Calculated properties

formula  symmetry  system  functional  remark  result
α-quartz SiO2  P3221  C on O's site next to F on O's site  hybrid DFT (HSE06)  the host may rearrange around C_O–F_O(+3); C_O–F_O(+3) may not be converged  pairing energy (Fermi energy at the valence band edge, isolated defects minus complex) -1.23 eV
NbSb2  C2/m  (10-1) surface, ending in Sb over Sb and Nb  DFT (r2SCAN)  -  half the trace of the surface stress tensor (tensile positive) 1.4 N/m
hafnon (hafnium silicate)  -  pair made of P incorporated on the Si sublattice and Al incorporated on the Si sublattice  DFT (r2SCAN)  -  pairing energy ((Al_Si-P_Si) (q = +1) from Al_Si (q = 0) + P_Si (q = +1), isolated defects minus complex) 0.03 eV; pairing energy ((Al_Si-P_Si) (q = 0) from Al_Si (q = -1) + P_Si (q = +1), isolated defects minus complex) 0.28 eV
wurtzite beryllium oxide  No. 186  pair made of F incorporated on the O sublattice and B incorporated on the Be sublattice  hybrid DFT (HSE06)  B_Be–F_O can rearrange into a lower defect; shallow levels aren't counted  q_max (most positive stable charge) 2 e
C  Fd-3m  Co migration by the interstitial mechanism, diamond-cubic, charge +1, unpaired electrons: 2  hybrid DFT (HSE06)  -  migration barrier for 3D diffusion 0.97 eV
Bi2O21S6  No. 2  Cl incorporated on the O sublattice, Wyck. 2i, x/a = 0.23, y/b = 0.7, z/c = 0.03  r2SCAN with HSE06 band edges  -  (+/-) thermodynamic transition level above the valence band edge 3.13 eV; (+/-) thermodynamic transition level below the conduction band edge 2.83 eV
wurtz-kesterite copper zinc silicon sulfide  -  P incorporated on the Si sublattice  hybrid DFT (HSE06)  -  (+/0) thermodynamic transition level above the valence band edge 1.81 eV; (+/0) thermodynamic transition level below the conduction band edge 1.24 eV; (0/-) thermodynamic transition level above the valence band edge 1.86 eV; (0/-) thermodynamic transition level below the conduction band edge 1.19 eV; (-/2-) thermodynamic transition level above the valence band edge 2.99 eV; (-/2-) thermodynamic transition level below the conduction band edge 0.07 eV
NdCoGe3  I4mm  (101) surface, ending in Nd over Ge  DFT (r2SCAN)  -  work function Φ 2.45 eV